Task: estimate the r2SCAN result for InSnSb (R3m, #160).
Answer: near-Fermi-level density of states (DOS, window half-width ≈ 0.4 eV) 0.391 states/eV per atom

Task: estimate the HSE06 result for a neutral Al interstitial in InAl7P4As4 (Pm) (32-atom cell).
Answer: computed largest energy gap near the Fermi level 0.566 eV and computed E_gap (HOMO-LUMO) 0.000 eV

Task: estimate the PBEsol result for the (101) surface of LaAgOSe (P4/nmm) (11.2 Å film).
Answer: surface energy σ 0.8 J/m^2

Q: What does HSE06 give for V_Ni^{0} in WPt6Ni (P4/mmm, #123) (32-atom supercell, elemental reference states) (remark: doubtful: it includes the strain energy of another functional's geometry)?
A: The defect formation energy is 1.3 eV.

Task: estimate the HSE06 result for a (101) slab of CoNi4Cu (P4/mmm, #123) (7.2 Å thick film) (remark: doubtful).
Answer: vacuum work function 4.2 eV

Task: estimate the MACE-MPA-0+D3(BJ) (machine-learned potential) result for Ca2Ti3PbO10 (P-1, #2).
Answer: GH 44.87 GPa, Young's modulus E in the Hill approximation 117.8 GPa, highest Γ-point phonon frequency of the simulation cell 804.7 cm^-1, alloy formation enthalpy from the P-1 parent compounds CaTi2O5 and CaPb2O5 7.269 meV per atom, Poisson's ratio νH in the Hill approximation 0.313 and polycrystalline P-wave velocity 5.955 km/s

Task: estimate the PBEsol result for As_Cu in Cu3N (Pm-3m, #221) (1 in every 24 substituted).
Answer: computed E_gap (HOMO-LUMO) 0.000 eV

Q: What does DD-RSH-CAM give for PbPdF4 (I4/mcm)?
A: The computed largest energy gap near the Fermi level is 5.549 eV and the computed E_gap (HOMO-LUMO) is 5.549 eV.